* tetragonal gallium(III) phosphide [P42/mnm, no. 136], N_P center, 1 in 16: PET-OMat-S (machine-learned potential) substitution energy 0.82 eV
* In2Al4N3P3 [P1], Cd substituting for In (site 1 of 2), 1 in 4: GGA-PBEsol substitution energy -0.08 eV
* γ-Ba4Ta2O9 [P63/m, no. 176], H_O center (5-fold site), 1 in 18: r²SCAN substitution energy 5.49 eV
* trigonal Al8AsSb7 [P3m1, no. 156], Sn_Sb center (site 2 of 7), 1 in 21: r²SCAN-L (remark: doubtful: it includes the strain energy of another functional's geometry) substitution energy 1.28 eV
* chalcopyrite zinc silicon phosphide, Na_Zn center, 1 in 8: WC (remark: doubtful: it includes the strain energy of another functional's geometry) substitution energy 1.98 eV
* monoclinic Si11C3 [Cm, no. 8], As_Si center (site 7 of 11), 1 in 33: HSE06 (remark: doubtful: it includes the strain energy of another functional's geometry) substitution energy 0.11 eV
* Ru2GeSi [Fm-3m], Fe substituting for Ru, 1 in 16: SevenNet-0 (machine-learned potential) substitution energy 0.60 eV
* trigonal Hf2Ti2S5Se3 [P3m1, no. 156], Lu_Hf center (site 1 of 2), 1 in 8: rVV10 substitution energy 0.14 eV
* triclinic Zr7As4 [P-1, no. 2], P_As center (site 4 of 4), 1 in 16: MACE-MPA-0 (machine-learned potential) substitution energy -0.40 eV
* cubic HfSb [P213, no. 198], Ti_Hf center, 1 in 16: r²SCAN substitution energy 0.24 eV
* tetragonal NbIr [P4/mmm, no. 123], Mo_Nb center, 1 in 16: MACE-MPA-0 (machine-learned potential) substitution energy 0.43 eV
* pyrite-type PdN2 [Pa-3], V substituting for Pd, 1 in 16: r²SCAN (remark: doubtful) substitution energy -1.44 eV
* orthorhombic Mg5PdZn2 [Fmmm, no. 69], Ag_Pd center, 1 in 8: SevenNet-0 (machine-learned potential) (remark: doubtful) substitution energy 1.10 eV
* Mg2Zn5S7 [R3m], Cd substituting for Mg (site 2 of 2), 1 in 6: PET-OMAD-S+D3(BJ) (machine-learned potential) substitution energy 1.72 eV
* corundum-type In2O3 [R-3c], Na substituting for In, 1 in 16: r²SCAN substitution energy 4.65 eV
* monoclinic InAsS [P21/m, no. 11], Ge_In center, 1 in 8: MS-PBEl (remark: doubtful: it includes the strain energy of another functional's geometry) substitution energy 1.05 eV